| crystal | space group | case | functional | remark | result |
|---|---|---|---|---|---|
| Cu4RhMg5 | #123 | neutral V_Cu center (14-fold site), 40-atom cell, chemical potentials of the pure elements | DFT-PBEsol | - | formation energy E_f 0.48 eV |
| Sn2ZnY | - | (100) surface slab, approximately 9 Å thick, with Si on the outermost Sn sites | DFT-PBEsol | - | work function Φ 3.94 eV |
| Fe2B | I4/mcm | Ti substituting for Fe, 1 in 16 | PBEsol+DMFT | - | max. long-lived d moment (PM state) 0.945 μB; maximum equal-time d-shell moment 1.960 μB |
| VBa2O4(001) surface | #139 | film thickness 13.3 Å | DFT-PBEsol | - | near-Fermi-level density of states (DOS, window half-width ≈ 0.2 eV) 0.430 states/eV per atom; spin polarisation in the vicinity of the Fermi level 83.43 %; largest on-site spin moment 0.527 μB |
| CdPb3Se3Te | #160 | neutral Te_Se center (site 1 of 3), 32-atom cell, chemical potentials of the pure elements | DFT (r2SCAN) | - | formation energy E_f 0.45 eV |
| Hf2Ge | #189 | - | DFT-PBEsol | - | near-Fermi-level density of states (DOS, window half-width ≈ 0.4 eV) 0.536 states/eV per atom |
| HfNi6Si4 | P-6m2 | neutral Ni-on-Si antisite (9-fold site), 33-atom cell | DFT (r2SCAN) | - | average outward displacement of the defect's nearest neighbors 0.055 Å; maximum atomic displacement in the host lattice 0.061 Å |
| Cr5Ba5O14 | #164 | W_Cr center (site 3 of 3), 1 in every 5 substituted | DFT (r2SCAN) | not the ground state; doubtful | substitutional energy 0.48 eV |
| InAlPd6 | #225 | - | DFT (r2SCAN) | - | Voigt-Reuss-Hill Poisson ratio ν_VRH 0.376; longitudinal wave velocity of the polycrystalline aggregate 4.684 km s⁻¹; transverse sound velocity vt of the polycrystalline aggregate 2.090 km s⁻¹; θD^el 282.9 K |
| CdBe4Te5(100) surface | #119 | film thickness 4.1 Å | hybrid DFT (HSE06) | - | CBM depth below vacuum 2.67 eV |
| Ti5Pt4Pd | P4/mmm | - | DFT (r2SCAN) | - | near-Fermi-level density of states (DOS, window half-width ≈ 0.4 eV) 0.986 states/eV per atom |
| Pt4S3Se3Te2 | #8 | two-dimensional crystal, 2 monolayers | HSE06+D3(BJ) | doubtful | CBM depth below vacuum 5.26 eV |
| MgHN(110) surface | #40 | film thickness 7.0 Å | DFT-PBEsol | - | CBM depth below vacuum 2.54 eV |
| Ti6O(010) surface | #65 | film thickness 8.1 Å | DFT (r2SCAN) | - | near-Fermi-level density of states (DOS, window half-width ≈ 0.2 eV) 1.197 states/eV per atom |
| GaTi2N MAX phase | - | - | rev-vdW-DF2 | - | near-Fermi-level density of states (DOS, window half-width ≈ 0.4 eV) 0.443 states/eV per atom |
| CuZnRh2Ti2 | #12 | - | DFT-PBEsol | - | near-Fermi-level density of states (DOS, window half-width ≈ 0.4 eV) 0.653 states/eV per atom |